amorphous 1:3:6 indium-gallium-zinc oxide, O atom (bonded to 1 Ga and 3 Zn; 2.77 Å from the defect) at an O vacancy holding two H (charge 0; as two H on metals; the missing O was bonded to 2 Ga and 1 Zn; nearest metals Ga at 1.8 Å, Ga at 1.9 Å, Zn at 2.5 Å, Ga at 2.6 Å and Zn at 3.2 Å)
functional: HSE06 on r2SCAN geometries
remark: such values missed their lab check; a learned potential made the glass; the sign means little, as η is near 1
quadrupole coupling C_Q of ¹⁷O: 3.76 MHz

amorphous Ga-Zn oxide (Ga:Zn = 5:1), O atom (bonded to 3 Ga at 1.86 to 1.91 Å) (the lower in coupling of 2 such), defect-free, quenched sample 3
functional: LAK on r2SCAN geometries
remark: such values missed their lab check; a learned potential made the glass
quadrupole coupling C_Q of ¹⁷O: 5.29 MHz

amorphous 5:1:6 indium-gallium-zinc oxide, O atom (bonded to 2 In and 2 Ga; 3.89 Å from the defect) at an O vacancy (charge +2; the missing O was bonded to 2 In and 2 Zn; nearest metals Zn at 2.1 Å, In at 2.2 Å, In at 2.6 Å, Zn at 2.8 Å and Zn at 3.1 Å)
functional: LAK on r2SCAN geometries
remark: such values missed their lab check; a learned potential made the glass
quadrupole coupling C_Q of ¹⁷O: 2.63 MHz

amorphous 1:4:1 indium-gallium-zinc oxide, O atom (bonded to 2 Ga and 1 Zn; 3.56 Å from the defect) at interstitial H (charge -1; as a hydroxyl; nearest metals Ga at 2.4 Å, Ga at 2.5 Å, Ga at 2.6 Å, Ga at 3.0 Å and In at 3.1 Å)
functional: r2SCAN meta-GGA
remark: such values missed their lab check; a learned potential made the glass; metals trap two of the electrons, and in HSE06 such forms are almost never as stable as charge +1
quadrupole coupling C_Q of ¹⁷O: 4.68 MHz
field-gradient asymmetry η: 0.44

amorphous 3:1:1 indium-gallium-zinc oxide, O atom (bonded to 3 In and 1 Zn at 2.02 to 2.26 Å), pristine, quenched model 7
functional: LAK on r2SCAN geometries
remark: such values missed their lab check; a learned potential made the glass
quadrupole coupling C_Q of ¹⁷O: 1.97 MHz

amorphous In-Zn oxide (In:Zn = 1:5), O atom (bonded to 1 In and 3 Zn; 3.75 Å from the defect) at an O vacancy holding one H (charge +1; as H on metal; the missing O was bonded to 1 In and 3 Zn; nearest metals Zn at 2.0 Å, Zn at 2.2 Å, In at 2.6 Å, Zn at 2.7 Å and Zn at 3.2 Å)
functional: r2SCAN meta-GGA
remark: such values missed their lab check; a learned potential made the glass
quadrupole coupling C_Q of ¹⁷O: -2.73 MHz
field-gradient asymmetry η: 0.08

amorphous In-Ga oxide (In:Ga = 2:1), O atom (bonded to 3 In and 1 Ga at 1.85 to 2.36 Å) (the lower in coupling of 2 such), defect-free, quenched sample 3
functional: r2SCAN with semicore states
remark: such values missed their lab check; a learned potential made the glass
quadrupole coupling C_Q of ¹⁷O: -2.60 MHz

amorphous 3:2:1 indium-gallium-zinc oxide, O atom (bonded to 2 In and 1 Ga; 3.36 Å from the defect) at an O vacancy holding two H (charge 0; as two H on metals; the missing O was bonded to 2 In, 1 Ga and 1 Zn; nearest metals Zn at 1.7 Å, Ga at 2.0 Å, In at 2.8 Å, In at 2.8 Å and In at 3.2 Å)
functional: r2SCAN meta-GGA
remark: such values missed their lab check; a learned potential made the glass; includes a lasting rearrangement of the glass
quadrupole coupling C_Q of ¹⁷O: 4.40 MHz
field-gradient asymmetry η: 0.85

amorphous 2:1:3 indium-gallium-zinc oxide, O atom (bonded to 3 In and 1 Zn; 3.43 Å from the defect) at an O vacancy (charge +2; the missing O was bonded to 1 Ga and 2 Zn; nearest metals Zn at 2.0 Å, Ga at 2.4 Å, Zn at 2.7 Å, Zn at 2.8 Å and Ga at 3.3 Å)
functional: LAK on r2SCAN geometries
remark: such values missed their lab check; a learned potential made the glass; includes a lasting rearrangement of the glass
quadrupole coupling C_Q of ¹⁷O: 3.98 MHz

reduced-density amorphous InGaZnO4 (ρ = 5.24 g cm⁻³), O atom (bonded to 2 In and 1 Zn; 2.90 Å from the defect) at an O vacancy with one H 2.5 Å away (charge -1; as H on metal; the missing O was bonded to 2 In and 2 Zn; the metals nearest to the vacant site are In at 1.7 Å, Zn at 1.8 Å, In at 2.1 Å, Zn at 2.3 Å and Ga at 3.4 Å)
functional: r2SCAN meta-GGA
remark: such values missed their lab check; a learned potential made the glass; it may ionize in a larger cell; metals trap two of the electrons, and in HSE06 such forms are almost never as stable as charge +1
quadrupole coupling C_Q of ¹⁷O: 5.84 MHz
field-gradient asymmetry η: 0.04

a-GaZnO (Ga:Zn = 2:1), O atom (bonded to 2 Ga and 1 Zn; 2.87 Å from the defect) at an O vacancy holding one H (charge -1; as H on metal; the missing O was bonded to 3 Ga; nearest metals Ga at 1.5 Å, Ga at 2.0 Å, Zn at 2.7 Å, Ga at 2.8 Å and Zn at 3.4 Å)
functional: HSE06 on r2SCAN geometries
remark: such values missed their lab check; a learned potential made the glass; metals trap two of the electrons
quadrupole coupling C_Q of ¹⁷O: 5.34 MHz

amorphous 1:2:1 indium-gallium-zinc oxide, O atom (bonded to 2 Ga and 1 Zn; 3.90 Å from the defect) at an O vacancy holding two H (charge +2; as one H on metal and a hydroxyl; the missing O was bonded to 2 In, 1 Ga and 1 Zn; nearest metals Zn at 2.0 Å, In at 2.2 Å, In at 2.3 Å, Ga at 2.5 Å and In at 3.4 Å)
functional: LAK on r2SCAN geometries
remark: such values missed their lab check; a learned potential made the glass
quadrupole coupling C_Q of ¹⁷O: 4.49 MHz

amorphous In-Zn oxide (In:Zn = 1:3), O atom (bonded to 4 Zn; 3.96 Å from the defect) at interstitial H (charge -1; as a hydroxyl; nearest metals Zn at 2.5 Å, In at 2.5 Å, Zn at 2.6 Å, In at 2.7 Å and Zn at 2.7 Å)
functional: HSE06 on r2SCAN geometries
remark: such values missed their lab check; a learned potential made the glass; it may ionize in a larger cell; metals trap two of the electrons, and in HSE06 such forms are almost never as stable as charge +1
quadrupole coupling C_Q of ¹⁷O: -2.17 MHz

amorphous In-Zn oxide (In:Zn = 1:2), O atom (of a hydroxyl; neighbours Zn at 1.92 Å (which has 4 O), In at 2.14 Å (4 O); H at 0.984 Å; 0.98 Å from the defect) at interstitial H (charge -1; as a hydroxyl; nearest metals Zn at 2.4 Å, Zn at 2.4 Å, In at 2.6 Å, In at 2.7 Å and Zn at 2.7 Å)
functional: HSE06 on r2SCAN geometries
remark: such values missed their lab check; a learned potential made the glass; it may ionize in a larger cell; metals trap two of the electrons, and in HSE06 such forms are almost never as stable as charge +1; includes a lasting rearrangement of the glass; the sign means little, as η is near 1
quadrupole coupling C_Q of ¹⁷O: -5.31 MHz
field-gradient asymmetry η: 0.92

a-InZnO (In:Zn = 1:1), O atom (bonded to 1 In and 3 Zn; 3.82 Å from the defect) at an O vacancy holding one H (charge -1; as H on metal; the missing O was bonded to 1 In and 3 Zn; nearest metals Zn at 2.2 Å, Zn at 2.2 Å, Zn at 2.2 Å, In at 2.3 Å and Zn at 2.7 Å)
functional: HSE06 on r2SCAN geometries
remark: such values missed their lab check; a learned potential made the glass; it may ionize in a larger cell; metals trap two of the electrons, and in HSE06 such forms are almost never as stable as charge +1
quadrupole coupling C_Q of ¹⁷O: -0.67 MHz

a-InGaO (In:Ga = 1:5), O atom (bonded to 1 In and 2 Ga; 3.60 Å from the defect) at interstitial H (charge -1; as a hydroxyl; nearest metals Ga at 2.4 Å, Ga at 2.5 Å, In at 2.6 Å, Ga at 3.0 Å and Ga at 3.1 Å)
functional: HSE06 on r2SCAN geometries
remark: such values missed their lab check; a learned potential made the glass; metals trap two of the electrons, and in HSE06 such forms are almost never as stable as charge +1
quadrupole coupling C_Q of ¹⁷O: 6.29 MHz

a-InGaO (In:Ga = 1:2), O atom (bonded to 3 Ga; 3.04 Å from the defect) at an O vacancy (charge 0; the missing O was bonded to 1 In and 2 Ga; nearest metals Ga at 1.5 Å, In at 1.9 Å, Ga at 2.4 Å, In at 3.2 Å and Ga at 3.6 Å)
functional: LAK on r2SCAN geometries
remark: such values missed their lab check; a learned potential made the glass
quadrupole coupling C_Q of ¹⁷O: 5.12 MHz

amorphous In-Ga oxide (In:Ga = 1:1), O atom (bonded to 1 In and 2 Ga; 3.74 Å from the defect) at interstitial H (charge +1; as a hydroxyl; nearest metals In at 2.6 Å, In at 2.6 Å, In at 3.0 Å, In at 3.4 Å and In at 3.4 Å)
functional: LAK on r2SCAN geometries
remark: such values missed their lab check; a learned potential made the glass
quadrupole coupling C_Q of ¹⁷O: 4.72 MHz

a-InZnO (In:Zn = 2:1), O atom (bonded to 2 In and 1 Zn; 1.67 Å from the defect) at interstitial H (charge -1; as a hydroxyl; nearest metals Zn at 2.5 Å, Zn at 2.6 Å, In at 2.7 Å, In at 2.8 Å and In at 2.9 Å)
functional: HSE06 on r2SCAN geometries
remark: such values missed their lab check; a learned potential made the glass; metals trap two of the electrons, and in HSE06 such forms are almost never as stable as charge +1; includes a lasting rearrangement of the glass
quadrupole coupling C_Q of ¹⁷O: 4.15 MHz

a-GaZnO (Ga:Zn = 1:5), O atom (bonded to 1 Ga and 3 Zn; 2.59 Å from the defect) at an O vacancy holding one H (charge -1; as H on metal; the missing O was bonded to 4 Zn; nearest metals Zn at 1.6 Å, Zn at 1.7 Å, Zn at 1.7 Å, Zn at 2.2 Å and Zn at 3.5 Å)
functional: LAK on r2SCAN geometries
remark: such values missed their lab check; a learned potential made the glass; metals trap two of the electrons, and in HSE06 such forms are almost never as stable as charge +1
quadrupole coupling C_Q of ¹⁷O: -2.93 MHz

a-GaZnO (Ga:Zn = 1:1), O atom (bonded to 2 Ga and 1 Zn; 2.79 Å from the defect) (the higher in coupling of 2 such) at an O vacancy with one H 3.9 Å away (charge -1; as H on metal; the missing O was bonded to 3 Ga; the metals nearest to the vacant site are Ga at 1.3 Å, Ga at 1.5 Å, Zn at 1.8 Å, Zn at 3.2 Å and Zn at 3.3 Å)
functional: HSE06 on r2SCAN geometries
remark: such values missed their lab check; a learned potential made the glass; metals trap two of the electrons
quadrupole coupling C_Q of ¹⁷O: 5.45 MHz

a-GaZnO (Ga:Zn = 1:2), O atom (bonded to 1 Ga and 3 Zn at 1.86 to 2.12 Å), pristine, quenched model 3
functional: r2SCAN with semicore states
remark: such values missed their lab check; a learned potential made the glass
quadrupole coupling C_Q of ¹⁷O: 2.95 MHz

In2O3 with an amorphous structure, O atom (bonded to 3 In; 3.40 Å from the defect) at an O vacancy (charge +2; the missing O was bonded to 3 In; nearest metals In at 2.0 Å, In at 2.1 Å, In at 2.2 Å, In at 3.4 Å and In at 3.6 Å)
functional: LAK on r2SCAN geometries
remark: such values missed their lab check; a learned potential made the glass
quadrupole coupling C_Q of ¹⁷O: 4.39 MHz

amorphous 2:3:1 indium-gallium-zinc oxide, O atom (bonded to 1 In and 2 Ga at 1.85 to 2.21 Å), pristine, quenched model 8
functional: r2SCAN with semicore states
remark: such values missed their lab check; a learned potential made the glass
quadrupole coupling C_Q of ¹⁷O: 4.03 MHz